Ca3Zn2Ge4 (C2/m), (110) face, film thickness 11.7 Å
functional: WC
average DOS within approximately ±0.2 eV of the Fermi level: 0.295 states/eV per atom

Pd2PtGe2 (Cmc21), (010) face, film thickness 20.4 Å
functional: DFT (r2SCAN)
average DOS within approximately ±0.2 eV of the Fermi level: 0.283 states/eV per atom

VCr4Al, (101) film, approximately 8 Å thick, with W on the outermost Cr sites
functional: hybrid DFT (HSE06)
average DOS within approximately ±0.2 eV of the Fermi level: 0.520 states/eV per atom

LuPb2 (I4/mmm), (101) surface, 10.9 Å film
functional: DFT (PBEsol)
remark: doubtful
average DOS within approximately ±0.2 eV of the Fermi level: 0.859 states/eV per atom

RhPtGe (F-43m), (110) surface, 8.1 Å film
functional: DFT (r2SCAN)
average DOS within approximately ±0.2 eV of the Fermi level: 0.476 states/eV per atom

Sc3Pd2Zn, (110) film, approximately 9 Å thick, with Au on the outermost Pd sites
functional: DFT (PBEsol)
average DOS within approximately ±0.2 eV of the Fermi level: 0.905 states/eV per atom

Cr5Mn (C2/m), (110) face, film thickness 10.6 Å
functional: DFT (PBEsol)
average DOS within approximately ±0.2 eV of the Fermi level: 1.076 states/eV per atom

In2Ga2STe3 (R3m), (11-20) face, film thickness 10.4 Å
functional: hybrid DFT (HSE06)
average DOS within approximately ±0.2 eV of the Fermi level: 0.176 states/eV per atom